DFT results

r²SCAN+rVV10 predicts that MgIn30TcSe40S8 (#1) has a shear modulus of 21 GPa and a Young's modulus of 55 GPa. r²SCAN+rVV10 predicts that arsenopyrite-type RuSbTe has a shear modulus of 80 GPa and a Young's modulus of 196 GPa.